First-principles data

TPSS run on ordered Ge₀.₆₂₅Si₀.₃₇₅ (space group P4̄m2) finished: computed maximum gap around the Fermi energy = 0.424 eV, computed energy separation between the highest filled and lowest empty states = 0.424 eV